Computed values

Within r2SCAN+rVV10, the etch step (*O)SiF3 + H(g) → *OH + SiF3(g) (H• breaking the last Si-O back bond, from the O side; once the site has reacted with 2 HF) on F-covered amorphous SiO2 (4.1 F atoms/nm²) (bonded neighbors of one Si in the initial state: F (1.56 Å), F (1.57 Å), F (1.57 Å), O (1.60 Å), lateral cell area 1.45 nm²) (remark: not checked against measurements; one patch of a glass that a learned potential made; one site of one small amorphous model; the surface is metastable, as it has a lower form) is found to have a reactant adsorption energy before reaction (negative means binding) of -0.09 eV and an energy of the separated products relative to the separated reactants of 0.98 eV.